| Crystal | Space group | System | Method | Remark | Result |
|---|---|---|---|---|---|
| cubic HfRuIrAl | F4̄3m | - | mTASK | - | theoretical band gap 0.27 eV |
| MgSc2Te4 | R-3m | - | BEEF-vdW | - | elastic constant C13 3.48 GPa; elastic constant C33 18.11 GPa; elastic constant C44 5.85 GPa; Poisson's ratio (Hill average) 0.206 |
| orthorhombic Ti₄Bi₂Sb₅As | Amm2 | -2.4% biaxial strain parallel to (010) | MS0 | - | theoretical band gap 0.00 eV |
| tetragonal PdGa₂ | I4/mcm | - | mBEEF | doubtful: it includes the strain energy of another functional's geometry | energy of formation -0.47 eV/atom |
| rhombohedral InPbTe | R3̄m | - | LDA | - | density of states within about 0.2 eV of the Fermi level 0.127 states/eV per atom |
| GaAlB2N4 | Pm | -1.5% biaxial strain in the (010) plane | HSE06 | - | volume 8.0 Å³/atom |
| Si3C2 | Cm | -1.6% biaxial strain in the (001) plane | MEAM (force field) | doubtful: it relaxed to a cell whose proportions differ from the given one's by over 8% | energy relative to the unstrained cell -25.15 meV/atom; mean in-plane stress, positive in tension 3.952 GPa |
| rhombohedral CdZn₃S₂Te₂ | R3m | - | PBEsol | - | theoretical band gap 0.00 eV |